Calculated properties

Compound & System & Functional & Remark & Result \\
\hline
cubic diamond (C) & substitutional Si, neutral, 1e20 defects/cm³ & PBEsol (partly with r²SCAN force constants) + T-matrix and Boltzmann transport & the same calculation in r2SCAN missed its lab check & κ_L (300 K, boundary MFP 20 nm) 65.5 W/(m·K); κ_L (300 K, boundary MFP 100 nm) 186 W/(m·K); κ_L (300 K, boundary MFP 1000 nm) 437 W/(m·K) \\
amorphous Al2O3 with 7.2 OH groups/nm² & surface O atom (bonded to 2 Al; 2.2 Å below the adsorbate-free surface's top heavy atom) beside reacted CF2 (turned into CH2F2O (with H2O from the slab, with no bond to the surface)), coverage 0.90 per nm² & HSE06 ΔSCF on r²SCAN+rVV10 geometries & its lab check passed, but had no case like this; one small patch, and a learned potential made the glass; the surface is metastable, as it has a lower form; other products may be lower & oxygen 1s ionisation energy referred to the adsorbate-free surface's vacuum level after calibration against a single measured line 535.52 eV; O 1s chemical shift referenced to the substrate's own O 1s line -0.47 eV \\